Calculated properties

When the (10-10) surface of Hf2ZrC3 in P-3m1 (11.3 Å film) is calculated with WC, the vacuum work function is 3.54 eV.
When Sr substituting for Rb (site 1 of 2) in Rb2SBr3I3 in R3m (25% Sr) is calculated with DFT-HSE06 (remark: doubtful), the net spin magnetic moment per cell is 0.000 Bohr magnetons and the largest local magnetic moment (spin contribution) is 0.000 Bohr magnetons.